DFT results

compound & symmetry & method & result \\
\hline
tetragonal HfRhPt$_2$ & P4/mmm & r²SCAN & interband ε2 (0.5 eV) 15; interband ε2 (0.75 eV) 27; interband ε2 (1 eV) 20; interband ε2 (1.25 eV) 21; interband ε2 (1.5 eV) 20; interband ε2 (2 eV) 25 \\
monoclinic Zr$_4$Te$_5$Se & C2/m & r2SCAN+rVV10 & interband ε2 (3 eV) 7.8; interband ε2 (5 eV) 8.3 \\
orthorhombic Ba$_3$Zn$_9$Ga$_2$ & Immm & r²SCAN & interband ε2 (0.5 eV) 93; interband ε2 (0.75 eV) 55; interband ε2 (1 eV) 38; interband ε2 (1.25 eV) 26; interband ε2 (1.5 eV) 24; interband ε2 (2 eV) 17 \\
orthorhombic BaCa$_2$Ir & Cmcm & r2SCAN+rVV10 & interband ε2 (0.5 eV) 23; interband ε2 (0.75 eV) 23; interband ε2 (1 eV) 26; interband ε2 (1.25 eV) 17; interband ε2 (1.5 eV) 15; interband ε2 (2 eV) 14 \\
La3Ni3Ge & C2/m & r²SCAN & interband ε2 (0.5 eV) 87; interband ε2 (0.75 eV) 53; interband ε2 (1 eV) 40; interband ε2 (1.25 eV) 32; interband ε2 (1.5 eV) 26; interband ε2 (2 eV) 19 \\
La2Pt4AuSb3 & P-4m2 & r²SCAN & interband ε2 (3 eV) 11; interband ε2 (5 eV) 7.8 \\
Y4Ni3Pt & Pmm2 & r²SCAN & interband ε2 (0.5 eV) 39; interband ε2 (0.75 eV) 31; interband ε2 (1 eV) 30; interband ε2 (1.25 eV) 31; interband ε2 (1.5 eV) 27; interband ε2 (2 eV) 18 \\
TaPt6Cu & P4/mmm & r²SCAN & interband ε2 (0.5 eV) 29; interband ε2 (0.75 eV) 38; interband ε2 (1 eV) 46; interband ε2 (1.25 eV) 44; interband ε2 (1.5 eV) 38; interband ε2 (2 eV) 39 \\
rhombohedral Rh$_3$ZnIn$_3$ & R$\bar{3}$m & r²SCAN & interband ε2 (0.5 eV) 69; interband ε2 (0.75 eV) 63; interband ε2 (1 eV) 31; interband ε2 (1.25 eV) 22; interband ε2 (1.5 eV) 25; interband ε2 (2 eV) 18 \\
YScIrZn & F-43m & r²SCAN & interband ε2 (3 eV) 10; interband ε2 (5 eV) 14 \\
orthorhombic Sr$_3$Cu$_9$Si$_2$ & Immm & r²SCAN & interband ε2 (3 eV) 7.0; interband ε2 (5 eV) 4.6 \\
orthorhombic Sc$_2$Ag & Cmcm & r²SCAN & interband ε2 (3 eV) 7.7; interband ε2 (5 eV) 4.8 \\
orthorhombic Nb$_{12}$Sn$_3$Te & Pmmm & r²SCAN & interband ε2 (3 eV) 22; interband ε2 (5 eV) 9.3 \\
HfTiZn4 & F-43m & r²SCAN & interband ε2 (0.5 eV) 78; interband ε2 (0.75 eV) 50; interband ε2 (1 eV) 35; interband ε2 (1.25 eV) 27; interband ε2 (1.5 eV) 28; interband ε2 (2 eV) 19 \\
rhombohedral Cu$_6$Zn$_8$Si & R$\bar{3}$ & r²SCAN & interband ε2 (0.5 eV) 140; interband ε2 (0.75 eV) 46; interband ε2 (1 eV) 27; interband ε2 (1.25 eV) 24; interband ε2 (1.5 eV) 21; interband ε2 (2 eV) 17 \\
cubic Ca$_3$Pt$_4$Cd$_8$ & Fm$\bar{3}$m & r²SCAN & interband ε2 (3 eV) 8.2; interband ε2 (5 eV) 4.3 \\
monoclinic SrCa$_2$LaS$_4$ & P2/m & r²SCAN & interband ε2 (3 eV) 0.24; interband ε2 (5 eV) 4.4 \\
Mg5Ag4Bi & P4/mmm & r²SCAN & interband ε2 (0.5 eV) 142; interband ε2 (0.75 eV) 87; interband ε2 (1 eV) 47; interband ε2 (1.25 eV) 28; interband ε2 (1.5 eV) 21; interband ε2 (2 eV) 15 \\
orthorhombic Ti$_6$ZnC$_4$ & Cmcm & r²SCAN & interband ε2 (0.5 eV) 51; interband ε2 (0.75 eV) 36; interband ε2 (1 eV) 25; interband ε2 (1.25 eV) 20; interband ε2 (1.5 eV) 18; interband ε2 (2 eV) 15 \\
hexagonal Y$_3$Mg$_3$Rh$_2$Au & P$\bar{6}$2m & r²SCAN & interband ε2 (3 eV) 10; interband ε2 (5 eV) 4.2 \\
triclinic BaAu$_6$Ga$_2$Ge$_2$ & P$\bar{1}$ & r²SCAN & interband ε2 (0.5 eV) 57; interband ε2 (0.75 eV) 41; interband ε2 (1 eV) 38; interband ε2 (1.25 eV) 30; interband ε2 (1.5 eV) 28; interband ε2 (2 eV) 19 \\
orthorhombic Sr$_5$Rh$_{14}$B$_{10}$ & Fmmm & r²SCAN & interband ε2 (3 eV) 11; interband ε2 (5 eV) 7.2 \\
rhombohedral BaAl$_2$Sb$_2$ & R$\bar{3}$m & r2SCAN+rVV10 & interband ε2 (0.5 eV) 0.00; interband ε2 (0.75 eV) 0.09; interband ε2 (1 eV) 0.59; interband ε2 (1.25 eV) 1.8; interband ε2 (1.5 eV) 5.6; interband ε2 (2 eV) 7.9 \\
orthorhombic LaNi$_3$In$_6$ & Pmmn & r²SCAN & interband ε2 (0.5 eV) 66; interband ε2 (0.75 eV) 35; interband ε2 (1 eV) 28; interband ε2 (1.25 eV) 29; interband ε2 (1.5 eV) 26; interband ε2 (2 eV) 20 \\